| compound | space group | theory | remark | ΔE$_{mix}$ vs. P1 Cu$_2$HPS$_4$ and P1 Li$_2$HPS$_4$ [meV/atom] |
|---|---|---|---|---|
| triclinic CuLiHPS$_4$ | P1 | SG4 | doubtful: the cell and its end members may not have kept one structure | -0.130 |